Simulation summary

When V3W5 (space group Im-3m) is calculated with PBEsol+DMFT, the largest lasting moment of a d shell in the paramagnet is 0.101 μB, the largest instantaneous moment of a d shell is 1.781 μB and the mass enhancement of the quasiparticles is 1.091.
We ran PBEsol+DMFT on V3AlN2 (space group P63/mmc) and found that its largest lasting moment of a d shell in the paramagnet is 0.523 μB, its largest instantaneous moment of a d shell is 1.824 μB and its mass enhancement of the quasiparticles is 1.452.
We ran PBEsol+DMFT on NbNiSi (space group Pnma) and found that its largest lasting moment of a d shell in the paramagnet is 0.118 μB, its largest instantaneous moment of a d shell is 1.725 μB and its mass enhancement of the quasiparticles is 1.187.
We ran PBEsol+DMFT on Co₄PdCu (space group P6̄) (on the lattice of Co4NiCu) and found that its largest lasting moment of a d shell in the paramagnet is 0.981 μB, its largest instantaneous moment of a d shell is 1.640 μB and its mass enhancement of the quasiparticles is 2.441.
We ran PBEsol+DMFT on ilmenite-type nickel titanate and found that its largest lasting moment of a d shell in the paramagnet is 1.855 μB and its largest instantaneous moment of a d shell is 1.898 μB.
When chromium(III) selenide (space group P3̄1c) (+2% biaxial strain in the (0001) plane) is calculated with PBEsol+DMFT, the largest lasting moment of a d shell in the paramagnet is 3.289 μB and the largest instantaneous moment of a d shell is 3.515 μB.
When Co₂MnGa (space group P4/mmm) (started as P4/mmm (form 1)) is calculated with PBEsol+DMFT, the largest lasting moment of a d shell in the paramagnet is 3.411 μB and the largest instantaneous moment of a d shell is 3.602 μB.
We ran PBEsol+DMFT on corundum-type vanadium sesquioxide (+1% biaxial strain in the (11-20) plane) and found that its largest lasting moment of a d shell in the paramagnet is 1.610 μB, its largest instantaneous moment of a d shell is 2.056 μB and its mass enhancement of the quasiparticles is 4.779.
When HfZrV₂S₄Se₄ (space group C2/m) is calculated with PBEsol+DMFT, the largest lasting moment of a d shell in the paramagnet is 1.038 μB, the largest instantaneous moment of a d shell is 1.977 μB and the mass enhancement of the quasiparticles is 2.027.
When Nb₅CoZn₄ (space group P4/mmm) (on the lattice of Hf5CoZn4) is calculated with PBEsol+DMFT, the largest lasting moment of a d shell in the paramagnet is 1.238 μB and the largest instantaneous moment of a d shell is 1.809 μB.
When TaCo₂ (space group Fd3̄m) (-4.5% uniaxial strain along [111], other dimensions held) is calculated with PBEsol+DMFT, the largest lasting moment of a d shell in the paramagnet is 0.265 μB, the largest instantaneous moment of a d shell is 1.464 μB and the mass enhancement of the quasiparticles is 1.338.
We ran PBEsol+DMFT on V₂Ag₅ (space group I4/mmm) and found that its largest lasting moment of a d shell in the paramagnet is 0.554 μB, its largest instantaneous moment of a d shell is 2.054 μB and its mass enhancement of the quasiparticles is 1.454.
When Fe₂Au₆Ni (space group C2/m) is calculated with PBEsol+DMFT, the largest lasting moment of a d shell in the paramagnet is 2.737 μB and the largest instantaneous moment of a d shell is 2.853 μB.
We ran PBEsol+DMFT on SrCu2O4 (space group I41/a) and found that its largest lasting moment of a d shell in the paramagnet is 0.000 μB and its largest instantaneous moment of a d shell is 0.833 μB.
When RhSeSO₈ (space group Cm) (at 2 GPa) is calculated with PBEsol+DMFT, the largest lasting moment of a d shell in the paramagnet is 0.846 μB and the largest instantaneous moment of a d shell is 1.429 μB.
When NbS2 (space group P-6m2) (at 4 GPa) is calculated with PBEsol+DMFT, the largest lasting moment of a d shell in the paramagnet is 0.218 μB, the largest instantaneous moment of a d shell is 1.689 μB and the mass enhancement of the quasiparticles is 1.132.
When TaCo₂Al₅ (space group I4/mmm) (at 6 GPa) is calculated with PBEsol+DMFT, the largest lasting moment of a d shell in the paramagnet is 0.095 μB, the largest instantaneous moment of a d shell is 1.289 μB and the mass enhancement of the quasiparticles is 1.269.
We ran PBEsol+DMFT on PbRuO₃ (space group Pnma) (at 6 GPa) and found that its largest lasting moment of a d shell in the paramagnet is 0.772 μB, its largest instantaneous moment of a d shell is 1.664 μB and its mass enhancement of the quasiparticles is 1.798.
We ran PBEsol+DMFT on In₂Ru (space group P4/mmm) and found that its largest lasting moment of a d shell in the paramagnet is 0.093 μB, its largest instantaneous moment of a d shell is 1.455 μB and its mass enhancement of the quasiparticles is 1.137.
When Sc₅Co₄Ga (space group P4/mmm) (+1.6% uniaxial strain along [100]) is calculated with PBEsol+DMFT, the largest lasting moment of a d shell in the paramagnet is 0.248 μB, the largest instantaneous moment of a d shell is 1.431 μB and the mass enhancement of the quasiparticles is 1.444.
When Ti6Al2O (space group P-3m1) is calculated with PBEsol+DMFT, the largest lasting moment of a d shell in the paramagnet is 0.228 μB, the largest instantaneous moment of a d shell is 1.650 μB and the mass enhancement of the quasiparticles is 1.299.
When NiCoSi (space group P4/nmm) (on the lattice of RuCoSi) is calculated with PBEsol+DMFT, the largest lasting moment of a d shell in the paramagnet is 0.320 μB, the largest instantaneous moment of a d shell is 1.399 μB and the mass enhancement of the quasiparticles is 1.520.
We ran PBEsol+DMFT on MnFe₃Si₄ (space group R3) (-0.8% biaxial strain in the (0001) plane) and found that its largest lasting moment of a d shell in the paramagnet is 0.554 μB, its largest instantaneous moment of a d shell is 1.882 μB and its mass enhancement of the quasiparticles is 1.489.
We ran PBEsol+DMFT on V₄AuAsO₂ (space group P6̄m2) (on the lattice of Ti4AuAsO2) and found that its largest lasting moment of a d shell in the paramagnet is 0.899 μB, its largest instantaneous moment of a d shell is 2.091 μB and its mass enhancement of the quasiparticles is 1.841.
When BaMn₂N₃ (space group Cmcm) is calculated with PBEsol+DMFT, the largest lasting moment of a d shell in the paramagnet is 0.517 μB, the largest instantaneous moment of a d shell is 1.998 μB and the mass enhancement of the quasiparticles is 1.556.
We ran PBEsol+DMFT on ZrOsCoGa (space group F4̄3m) and found that its largest lasting moment of a d shell in the paramagnet is 0.140 μB, its largest instantaneous moment of a d shell is 1.443 μB and its mass enhancement of the quasiparticles is 1.380.
We ran PBEsol+DMFT on NbTaAl (space group P6₃/mmc) and found that its largest lasting moment of a d shell in the paramagnet is 0.094 μB, its largest instantaneous moment of a d shell is 1.750 μB and its mass enhancement of the quasiparticles is 1.054.
When CaOsFeP2 (space group I-4m2) is calculated with PBEsol+DMFT, the largest lasting moment of a d shell in the paramagnet is 0.200 μB, the largest instantaneous moment of a d shell is 1.664 μB and the mass enhancement of the quasiparticles is 1.208.
When MnFe₂Sn (space group P4/mmm) is calculated with PBEsol+DMFT, the largest lasting moment of a d shell in the paramagnet is 3.006 μB and the largest instantaneous moment of a d shell is 3.279 μB.
We ran PBEsol+DMFT on 1T-Nb₂CS₂ and found that its largest lasting moment of a d shell in the paramagnet is 0.000 μB, its largest instantaneous moment of a d shell is 1.661 μB and its mass enhancement of the quasiparticles is 1.046.
We ran PBEsol+DMFT on Co₅Ge (space group P3̄m1) and found that its largest lasting moment of a d shell in the paramagnet is 1.545 μB, its largest instantaneous moment of a d shell is 1.848 μB and its mass enhancement of the quasiparticles is 4.665.
We ran PBEsol+DMFT on VScO₃ (space group P6₃/mmc) and found that its largest lasting moment of a d shell in the paramagnet is 1.985 μB and its largest instantaneous moment of a d shell is 2.145 μB.